Compound	Space group	System	Functional	Result
GeBiSbTe4	C2/m	-	DFT-PBEsol	mean atomic volume 29.6 Å³/atom
Sc2InN3	C2/m	shear strain of +1.5% between the [010] and [100] directions	DFT-PBEsol	total energy per atom referenced to zero strain 1.170 meV per atom; shear stress τ 2.138 GPa